ScHfIrPd intermetallic (space group F-43m), (110) face, slab thickness = 6.9 Å | DFT-r2SCAN | density of states within about 0.2 eV of the Fermi energy 0.680 states/eV per atom
ZrIn2Al intermetallic (space group I4/mmm), (100) face, slab thickness = 10.3 Å | HISS (remark: doubtful) | density of states within about 0.2 eV of the Fermi energy 0.439 states/eV per atom
TiW2NbO8 (titanium tungsten niobium oxide), thin film exposing the (010) face, film thickness ~10 Å, plane indexed on the ordered lattice, S replacing the outermost O atoms | DFT-HSE06 | density of states within about 0.2 eV of the Fermi energy 0.314 states/eV per atom
TmAuSn (space group F-43m), (110) surface, 4.7 Å film | DFT-r2SCAN | density of states within about 0.2 eV of the Fermi energy 1.410 states/eV per atom | spin polarization near the Fermi level -63.52 % | largest local spin magnetic moment μ_spin 1.514 μ_B